Calculated properties

4H-SiC(000-1) with bilayer-height steps and H termination away from the reaction site, reaction Br* + H* → HBr(g) (recombinative desorption) at an atom of a step's edge and a top atom bonded to it (Si-Br and C-H), A = 2.62 nm² per surface cell
functional: transition-state theory on HSE06-D3(BJ)//r2SCAN+rVV10
remark: r2SCAN+rVV10 missed its lab check on barriers; the products lie above the transition state; the saddle may be that of another motion
log10[k(1100 °C)/s⁻¹]: 1.7
log10[k(1350 °C)/s⁻¹]: 3.8
log10[k(1600 °C)/s⁻¹]: 5.3